With MACE-MPA-0 (machine-learned potential), we obtain for BaLu2Se3 (space group P-3m1) a modulus of rigidity (Hill average) of 31.86 GPa, a Hill-averaged Young's modulus of 81.57 GPa, a single-crystal elastic constant C11 of 101.2 GPa, a single-crystal elastic constant C12 of 36.09 GPa, a single-crystal elastic constant C13 of 48.18 GPa and a single-crystal elastic constant C33 of 89.73 GPa.

With PET-OMAD-S (machine-learned potential), we obtain for TiTaCu2 (space group Pmmm) a modulus of rigidity (Hill average) of 52.35 GPa, a Hill-averaged Young's modulus of 140.6 GPa, a Voigt-Reuss-Hill Poisson ratio ν_VRH of 0.343, a longitudinal sound velocity v_l (polycrystalline) of 4.567 km s⁻¹, a polycrystalline transverse sound velocity of 2.232 km s⁻¹ and a Debye temperature derived from elastic moduli of 309.3 K.

Calculations on Y2AlN3 (space group P-3m1) with GGA-PBEsol yield a modulus of rigidity (Hill average) of 97.17 GPa, a Hill-averaged Young's modulus of 248.3 GPa, a single-crystal elastic constant C11 of 320.1 GPa, a single-crystal elastic constant C12 of 135.5 GPa and a single-crystal elastic constant C13 of 96.46 GPa.

With PET-MAD-S 1.6 (machine-learned potential), we obtain for HfTi2C2 (space group R-3m) a modulus of rigidity (Hill average) of 94.99 GPa, a Hill-averaged Young's modulus of 238.6 GPa, a single-crystal elastic constant C11 of 361.0 GPa, a single-crystal elastic constant C12 of 83.45 GPa, a single-crystal elastic constant C13 of 68.53 GPa and a single-crystal elastic constant C33 of 308.9 GPa.